Computed values

## RuTlF₆ (112̄0) surface (space group R3̄m, No. 166), film 3.9 angstroms in thickness
r2SCAN+SOC results
electron affinity: 6.15 eV

## β-As2Te3 (space group R-3m), sheet, 1 layer
PBEsol+D3 results
electron affinity: 4.18 eV

## HgAsP (112̄0) surface (space group P3m1, No. 156), film 7.0 angstroms in thickness
r²SCAN results
electron affinity: 4.49 eV

## Hg₃Zn₂Te₅ (100) surface (space group C2, No. 5), film 5.0 angstroms in thickness
r²SCAN results
electron affinity: 3.32 eV

## Mg₂SeI₂ (space group R3̄m, No. 166), isolated sheet, 2-layer stack
optB88-vdW results
electron affinity: 3.49 eV

## Cd₂Hg₃Te₅ (100) surface (space group Imm2, No. 44), film 6.9 angstroms in thickness
r²SCAN results
electron affinity: 3.90 eV

## Ga₃Al₂N₂As₃ (112̄0) surface (space group R3m, No. 160), film 5.5 angstroms in thickness
HSE03 results
electron affinity: 4.39 eV

## K2NaSbO4 (space group I-4), (100) surface, 15.3 Å film
HISS+SOC results
electron affinity: 2.79 eV

## BaCuAs (001) surface (space group P2₁3, No. 198), film 9.9 angstroms in thickness
r²SCAN results
electron affinity: 1.81 eV

## Hg₅SeTe₄ (100) surface (space group I4̄, No. 82), film 15.3 angstroms in thickness
r²SCAN results
electron affinity: 4.42 eV

## BaAlSnH (space group P3m1), (11-20) surface, 4.6 Å film
r2SCAN+rVV10 results
electron affinity: 3.17 eV

## Ca₂MgO₃ (112̄0) surface (space group P3̄m1, No. 164), film 6.5 angstroms in thickness
DFT-LDA results
electron affinity: 1.26 eV

## Na2LiRhH6 (space group Fm-3m), (110) surface, 7.6 Å film
DFT-LDA results
electron affinity: 3.00 eV

## Rb₂HOCl (010) surface (space group P2₁/m, No. 11), film 6.6 angstroms in thickness
r²SCAN results
electron affinity: 0.84 eV

## BaMgS2 (space group Pnma), (100) surface, 10.7 Å film
HSE results
electron affinity: 3.24 eV

## KAg₂SbSe₄ (100) surface (space group I4̄2m, No. 121), film 10.5 angstroms in thickness
r²SCAN results
electron affinity: 4.17 eV

## Ba₂MgBi₂ (100) surface (space group Cmc2₁, No. 36), film 5.0 angstroms in thickness
HSE results
electron affinity: 1.62 eV

## bismuth(III) selenide (Bi₂Se₃) (space group R3̄c, No. 167), (0001) surface, film 13.0 angstroms in thickness
HSE results
electron affinity: 3.72 eV

## InSbSSe₂ (space group P3m1, No. 156), isolated sheet, 1 ML
revTPSS results
remark: doubtful
electron affinity: 4.50 eV

## Ge₂SeTe (010) surface (space group Cm, No. 8), film 6.1 angstroms in thickness
vdW-DF3-opt2 results
electron affinity: 4.50 eV

## tetragonal strontium cobalt tungstate (100) surface, film 8.3 angstroms in thickness
HISS results
remark: not the ground state; doubtful: this k-mesh is coarse for a metal
electron affinity: 3.43 eV

## Ca₂CdSb₂ (100) surface (space group Cmc2₁, No. 36), film 9.2 angstroms in thickness
r²SCAN results
electron affinity: 3.18 eV

## Sc₂GeTe₄ (100) surface (space group I4̄m2, No. 119), film 5.8 angstroms in thickness
GGA-PBEsol results
electron affinity: 4.28 eV

## gallium tantalate (GaTaO₄) (space group I4₁md, No. 109), (100) surface, film 9.8 angstroms in thickness
HLE16 results
electron affinity: 6.97 eV

## perovskite strontium hafnium sulfide (100) surface (space group Pnma, No. 62), film 14.1 angstroms in thickness
r2SCAN+D3(BJ)+SOC results
electron affinity: 4.31 eV

## Ga₂PAs, thin (010)-oriented layer, thickness ≈ 14 Å, indexed as {11-20} in the underlying hexagonal cell
PBEsol+D3 results
electron affinity: 4.28 eV

## As2S2Se, Zn substituting for As (site 2 of 2) in a sheet, 1 in 8
HSE results
electron affinity: 5.43 eV

## Pb₂RuBiO₆, thin (001)-oriented layer, ~8 Å thick, indexed on the ordered crystal's axes, outermost Pb replaced by Sr
HSE results
electron affinity: 2.17 eV

## Bi₅SbS₃Te₆, isolated sheet
DFT-LDA results
remark: doubtful
electron affinity: 4.79 eV

## Li2UTe3 (space group C2/m), (010) surface, 6.4 Å film
GGA-PBEsol results
electron affinity: 4.09 eV

## CuC₃NH₄I, neutral vacant nitrogen site in a sheet, cell size N_atoms = 40
HISS results
remark: doubtful
electron affinity: 4.37 eV

## Sr₂In₂O₅ (100) surface (space group C2/m, No. 12), film 14.4 angstroms in thickness
mBEEF results
electron affinity: 2.35 eV